First-principles data

Calculations on a Cd-for-Bi substitution (Cd_Bi) (next to 1 Bi and 3 Pd) in Bi8Pd3Pt in R-3, #148 (1 in 16) with hybrid DFT (HSE06) yield a density of states within about 0.4 eV of the Fermi level of 0.375 states/eV per atom.